Computed values

* Mo Σ5 (001) twist GB (bcc) with Y, 0.99 nm² per solute atom: RPBE (remark: only its sign in r2SCAN was checked against measurements) Rice-Wang change in the work of separation per solute atom (negative if embrittling) (solute at its most stable site on either fracture surface) -2.18 eV